tetragonal Y₃Gd₄LaO₈Te₂F₄ (P4mm, tetragonal)
functional: r2SCAN with the gap of HSE06, with independent particles
film's extinction coefficient k at 193 nm: 1.08
film's refractive index n at 193 nm: 2.20

sulvanite-type NbCu₃Te₄, temperature: 600, bands: hse06, carriers: electrons, doping: 19
functional: r2SCAN's bands fitted to HSE06's (with spin-orbit coupling)
band gap of the bands used, in HSE06 with spin-orbit coupling: 1.49 eV

rhombohedral Pd₃MgCa₂ (R3̄m, rhombohedral), (123̄2) face
functional: r2SCAN
surface energy: 1.01 J/m²

MgTa2S4 (Pnnm)
functional: r2SCAN
volume: 17.9 Å³ per atom

Li2CuSi2 (I41/amd)
functional: PBEsol
magnetic moment: 0.00 μB per atom

cubic AlTb₃ (Pm3̄m, cubic)
functional: PBEsol
shear modulus: 35 GPa
Young's modulus: 86 GPa

orthorhombic Zr₄Mg₃N₇ (Cmmm, orthorhombic)
functional: r2SCAN+rVV10
bulk modulus: 217 GPa

monoclinic SnRb₄O₄ (P2₁/c, monoclinic)
functional: r2SCAN
bulk modulus: 29 GPa

tetragonal FeSi₂ (P4/mmm, tetragonal), (110) face
functional: r2SCAN
surface energy: 1.77 J/m²

orthorhombic ScCdLaO₄ (Pnma, orthorhombic)
functional: r2SCAN
density: 6.43 g/cm³
energy above competing phases: 80 meV/atom
cohesive energy: 5.93 eV/atom

ScMnPd2 (P4/mmm), (102) surface
functional: r2SCAN
work function: 3.96 eV

Ba4La4AlTi7O21N3 (P1)
functional: r2SCAN
density: 6.16 g/cm³
energy above competing phases: 17 meV/atom
cohesive energy: 6.61 eV/atom

rhombohedral NaGeS₂ (R3̄m, rhombohedral)
functional: G0W0 from r2SCAN
narrowing of the bands at the Fermi level by G0W0 from r2SCAN: 4 %
occupied bandwidth by G0W0 from r2SCAN: 1.33 eV
quasiparticle weight Z at the Fermi level by G0W0 from r2SCAN: 0.63

trigonal Zn₂MgN₂ (P3̄m1, trigonal)
functional: r2SCAN
lattice thermal conductivity in its best direction at 300 K by the Boltzmann equation in r2SCAN: 3.77 W/(m K)
mean lattice thermal conductivity with one isotope of each element at 300 K by the Boltzmann equation in r2SCAN: 3.68 W/(m K)
share of the heat-carrying phonons' scattering that is by four-phonon collisions at 300 K by the Boltzmann equation in r2SCAN: 23.4 %
free path beyond which half of the heat is carried at 300 K by the Boltzmann equation in r2SCAN: 6.1 nm
lattice thermal conductivity along a at 300 K by the Boltzmann equation in r2SCAN: 3.60 W/(m K)
lattice thermal conductivity along b at 300 K by the Boltzmann equation in r2SCAN: 3.60 W/(m K)

Ti2O3(TeO3) (P21/c)
functional: Meep, on r2SCAN+rVV10 with the gap of HSE06
efficiency of a flat lens's zone at 532 nm: 54 %

Sr2SnO4 (P-62m), (10-10) surface
functional: r2SCAN
ionization energy: 5.60 eV

monoclinic SnCaNaBrCl₄ (P2₁/c, monoclinic)
functional: r2SCAN+rVV10
volume: 26.4 Å³ per atom

monoclinic CuCaLiGeS₄ (Pc, monoclinic)
functional: r2SCAN
calculated least direct gap: 2.25 eV

monoclinic BeLaSbO₅ (C2/c, monoclinic)
functional: DD-r2SCANH with spin-orbit coupling
excess of the least direct gap over the band gap by DD-r2SCANH: 0.23 eV

orthorhombic FeAsO₄ (Pbcn, orthorhombic), temperature: 300
functional: r2SCAN+U
share of the heat-carrying phonons' scattering that is by four-phonon collisions at 300 K by the Boltzmann equation in r2SCAN+U: 2.6 %
free path beyond which half of the heat is carried at 300 K by the Boltzmann equation in r2SCAN+U: 55.6 nm

monoclinic VTiZnLiN₄ (Pc, monoclinic)
functional: r2SCAN
shear modulus: 56 GPa
Young's modulus: 146 GPa

cubic ZnB₄Se₃ (P4̄3m, cubic)
functional: r2SCAN
formation energy: 0.59 eV per atom

rhombohedral InScNa₂S₄ (R3̄m, rhombohedral)
functional: r2SCAN
magnetic moment: 0.00 μB per atom

triclinic Bi₂OF₄ (P1̄, triclinic)
functional: the Bethe-Salpeter equation for an X-ray absorption spectrum (on r2SCAN's bands)
cross-section at the first peak of the O K edge by the Bethe-Salpeter equation: 3.37 Mb

triclinic B₂P₂O₇F₂ (P1̄, triclinic)
functional: r2SCAN
electronic permittivity: 2.37
lowest optical vibration at Γ: 120 cm⁻¹
highest vibration at Γ, with the longitudinal shift: 1338 cm⁻¹

tetragonal VMg₄S₅ (I4/m, tetragonal)
functional: r2SCAN+rVV10
formation energy: -1.60 eV per atom

RbHgCd2Te3 (P42/mnm)
functional: r2SCAN
magnetic moment: 0.00 μB per atom

tetragonal TlLiS (P4/nmm, tetragonal)
functional: PBEsol
magnetic moment: 0.00 μB per atom

trigonal NbTaCd₂O₆ (P3, trigonal), wavelength: 589
functional: HSE06 with independent particles, at long wavelengths
long-wave refractive index by independent particles on HSE06's bands: 2.02
long-wave birefringence by independent particles on HSE06's bands: 0.066

Sc4Nb5C4N5 (P-3m1)
functional: PBEsol
shear modulus: 188 GPa
Young's modulus: 457 GPa

BaCu6Au2Te3 (P4mm)
functional: r2SCAN
density: 8.81 g/cm³
energy above competing phases: 116 meV/atom
cohesive energy: 3.55 eV/atom
states at Fermi level: 0.11 per eV per atom

tetragonal IrRh₃Sc₄ (I4/mmm, tetragonal)
functional: the bands' velocities (r2SCAN, with PBEsol's spin-orbit correction)
plasma energy in r2SCAN, with any correction for spin-orbit coupling: 3.57 eV